Computed values

r2SCAN+rVV10 gives ethanol on the clean Ru(0001) surface (coverage 0.99 per nm², intact) a total Bader charge summed over the adsorbate atoms, net of nuclear charge of 0.02 e and a ΔWF on adsorption of -0.94 eV.